DFT results

The reaction [C2H3O2]* + Ru(tmm)(CO)3 → [C2H3O2]Ru(tmm)(CO)2* + CO (Ru(tmm)(CO)3 = tricarbonyl(trimethylenemethane)ruthenium) at a full inhibitor layer of acetic acid (bound by AcOH + OH* → C2H3O2* + H2O; 3.9 per nm²), less one molecule per cell, on a-Ta2O5 with an OH site density of 4.7 sites/nm² (1.27 nm² cell, gas at 10 Pa) was studied in transition-state theory on optB88-vdW//r²SCAN+rVV10 (remark: not checked against measurements; one patch of a glass that a learned potential made; the slab has a lower form; with estimated vibrations), where its Arrhenius-form activation energy for release of the gaseous product from the surface at 250 °C equals 0.23 eV and its log10 of the rate coefficient for desorption of the gaseous product in s⁻¹ at 250 °C equals 12.1.
The reaction N-H* + MoCl5 → N-MoCl4* + HCl at a full inhibitor layer of acetic acid (bound by AcOH + NH2* → C2H3O2* + NH3; 4.3 per nm²) on amorphous Si3N4 surface with 4.3 NH2 nm⁻² and 4.3 NH nm⁻² (1.16 nm² cell, gas at 10 Pa) was studied in transition-state theory on HSE06-D3(BJ)//r²SCAN+rVV10 (remark: not checked against measurements; its edge-sharing tetrahedra may be unusually reactive; one patch of a glass that a learned potential made; the by-product is still bonded; the slab has a lower form; with estimated vibrations), where its Arrhenius-form activation energy for release of the gaseous product from the surface at 400 °C equals 0.47 eV and its log10 of the rate coefficient for desorption of the gaseous product in s⁻¹ at 400 °C equals 12.5.
Within transition-state theory on r²SCAN+rVV10, the reaction O-H* + Hf(OiPr)4 → O-Hf(OiPr)3* + iPrOH (Hf(OiPr)4 = tetraisopropoxohafnium) on amorphous WO3 with an OH density of 4.1 nm⁻², as a model of native W oxide (1.46 nm² cell, gas at 10 Pa) (remark: not checked against measurements; an upper limit; one patch of a glass that a learned potential made; other bonds change too) is found to have an Arrhenius-form activation energy for release of the gaseous product from the surface at 250 °C of 1.15 eV, a log10 of the prefactor of desorption of the gaseous product in s⁻¹ at 250 °C of 18.5 and a log10 of the rate coefficient for desorption of the gaseous product in s⁻¹ at 250 °C of 7.4.
The reaction O-H* + Mo(NMe2)4 → O-Mo(NMe2)3* + HNMe2 (Mo(NMe2)4 = tetrakis(dimethylamido)molybdenum) at a full inhibitor layer of acetic acid (bound by AcOH + OH* → C2H3O2* + H2O; 3.4 per nm²), less one molecule per cell, on a-SiO2 with an OH site density of 4.1 sites/nm² (1.45 nm² cell, gas at 10 Pa) was studied in transition-state theory on rev-vdW-DF2//r²SCAN+rVV10 (remark: not checked against measurements; one patch of a glass that a learned potential made; the slab has a lower form; with estimated vibrations), where its Arrhenius-form activation energy for release of the gaseous product from the surface at 250 °C equals 0.74 eV and its log10 of the rate coefficient for desorption of the gaseous product in s⁻¹ at 250 °C equals 11.8.
Within transition-state theory on rev-vdW-DF2//r²SCAN+rVV10, the reaction Ru(tmm)(CO)3 → Ru(tmm)(CO)2* + CO (Ru(tmm)(CO)3 = tricarbonyl(trimethylenemethane)ruthenium) on TiN(111) with θ(O) = 1 at the next N sites and θ(H) = 1/3 on top of the O (0.93 nm² cell, gas at 10 Pa) (remark: not checked against measurements; with estimated vibrations) is found to have an Arrhenius-form activation energy for release of the gaseous product from the surface at 250 °C of 0.19 eV and a log10 of the rate coefficient for desorption of the gaseous product in s⁻¹ at 250 °C of 11.9.
The reaction OH* + benzotriazole → C6H4N3* + H2O on a-HfO2 with an OH site density of 6.7 sites/nm² (1.19 nm² cell, gas at 10 Pa) was studied in transition-state theory on rev-vdW-DF2//r²SCAN+rVV10 (remark: not checked against measurements; one patch of a glass that a learned potential made; other bonds change too), where its Arrhenius-form activation energy for release of the gaseous product from the surface at 250 °C equals 1.71 eV and its log10 of the rate coefficient for desorption of the gaseous product in s⁻¹ at 250 °C equals 0.3.
The reaction NH2* + aniline → NHPh* + NH3 on amorphous Si2N2O surface terminated with 1.7 NH2, 3.4 OH and 3.4 NH groups per nm² (1.18 nm² cell, gas at 10 Pa) was studied in transition-state theory on ωB97M-V//r²SCAN+rVV10 (remark: not checked against measurements; its edge-sharing tetrahedra may be unusually reactive; one patch of a glass that a learned potential made; the slab has a lower form), where its Arrhenius-form activation energy for release of the gaseous product from the surface at 250 °C equals 0.29 eV and its log10 of the rate coefficient for desorption of the gaseous product in s⁻¹ at 250 °C equals 12.1.
The reaction BuPO3H2* → BuPO3H2 at a full inhibitor layer of butylphosphonic acid (bound by BuPO3H2 + OH* → PC4H10O3* + H2O; 3.4 per nm²) on amorphous TiO2 with 4.1 OH per nm² (1.46 nm² cell) was studied in transition-state theory on r²SCAN+rVV10 (remark: this method missed its lab check on layers' densities and losses; one patch of a glass that a learned potential made; with estimated vibrations), where its Arrhenius-form activation energy for release of the gaseous product from the surface at 250 °C equals 1.39 eV, its log10 of the prefactor of desorption of the gaseous product in s⁻¹ at 250 °C equals 19.7 and its log10 of the rate coefficient for desorption of the gaseous product in s⁻¹ at 250 °C equals 6.3.